When P6_3mc ZnO with a substitutional Mo_Zn concentration of 5.9×10²⁰ cm⁻³ (1.39% of Zn sites) (neutral dopants in a periodic supercell, lattice constants fixed at the undoped r2SCAN values, 3m site symmetry, without SOC) is calculated with r2SCAN meta-GGA (remark: the same calculation in HSE06 missed its lab check), the m*_opt ∥ c (undoped host, rigid bands, same n) is 0.457 m0 and the basal-plane (⊥ c) electron conductivity mass of the pristine host under equivalent rigid-band n-type doping is 0.477 m0.
We ran PBEsol ΔSCF on r²SCAN+rVV10 geometries on a C atom (in a molecule with no bond to the surface; bonded to H and 2 C; one of 2 alike) of intact adsorbed Pd(acac)2 on α-cristobalite SiO2(101) with 4.9 single silanols per nm² (coverage 0.61 per nm²) (remark: not checked against measurements) and found that its core-level C 1s binding-energy shift (relative to C bonded to H and 2 C in gaseous Pd(acac)2) is 0.47 eV.
We ran BEEF-vdW on rescaled rev-vdW-DF2 geometries on Sc in place of one Ru atom 0.2 Å below the Ru/Si-terminated CsCl-type RuSi(110) surface (remark: the same calculation in rev-vdW-DF2 missed its lab check on pure metals) and found that its substitutional energy of Sc at the Ru site (μ_Sc and μ_Ru from the pure solids) is -0.69 eV and its segregation energy ΔE_seg referenced to a like site 4.2 Å beneath the surface (negative values favour this site) is -2.05 eV.
When the aqueous cleavage of the Si-O bond of Si(OSiH3)(OH)2-OSiH3 (a cluster model of SiO2) by water (4 further explicit waters, in pure water, associative path) is calculated with PBE0-D3(BJ)/SMD//B3LYP-D4 (remark: this method missed its lab check), the Gibbs free energy of the reactant complex relative to the separated reactants at 25 °C is 8.5 kJ/mol, the Gibbs free energy of the first transition state (Si-O bond formation) relative to the separated reactants at 25 °C is 63.9 kJ/mol, the Gibbs free energy of the first intermediate (adduct) relative to the separated reactants at 25 °C is 56.3 kJ/mol, the ΔG(TS2, 2 H transfers) vs. separated reactants at 25 °C is 74.1 kJ/mol, the Gibbs energy ΔG of the 2nd intermediate (addition complex) relative to the infinitely separated reactants at 25 °C is 75.6 kJ/mol and the Gibbs free energy of the third intermediate (adduct) relative to the separated reactants at 25 °C is 75.2 kJ/mol.